Computed values

With PET-OMat-S (machine-learned potential), we obtain for a neutral Ta antisite on the Cr site in trigonal TaMo₂CrN₄ in P3m1, no. 156 (pure-element reservoirs, 32-atom supercell) a formation energy E_f of -0.71 eV.